First-principles data

Task: estimate the r2SCAN+U result for monoclinic ZnCoSi2O6 (C2/c) (for T = 600 K).
Answer: frequency below which heat is carried in 100 nm grains (50%) 87 cm-1 and frequency below which heat is carried in 100 nm grains (90%) 665 cm-1

Q: What does r2SCAN give for orthorhombic Sr2CaO3 (Fddd) (for T = 300 K)?
A: The frequency below which heat is carried in 100 nm grains (50%) is 77 cm-1 and the frequency below which heat is carried in 100 nm grains (90%) is 176 cm-1.

Task: estimate the r2SCAN result for cubic AgIn5O8 (F-43m) (for T = 300 K).
Answer: frequency below which heat is carried in 100 nm grains (50%) 104 cm-1 and frequency below which heat is carried in 100 nm grains (90%) 259 cm-1

Q: What does r2SCAN give for orthorhombic UTiNb2O10 (Fddd) (for T = 300 K)?
A: The frequency below which heat is carried in 100 nm grains (50%) is 75 cm-1 and the frequency below which heat is carried in 100 nm grains (90%) is 367 cm-1.